Simulation summary

GGA-PBEsol predicts that BaVSe$_{3}$ [P6$_{3}$/mmc, No. 194] (without spin polarization) (remark: doubtful: it includes the strain energy of another functional's geometry) has a relative energy vs. FM start of 63.96 meV per V atom. GGA-PBEsol gives Na3V6N11 [P4bm] (+2.4% biaxial strain in the (100) plane) a calculated lowest direct bandgap of 1.182 eV.